Simulation summary

| Formula | Symmetry | Theory | g(E_F) [per eV per atom] |
|---|---|---|---|
| Ca1 Ga1 Ge2 Pd1 | I4mm | r²SCAN | 0.27 |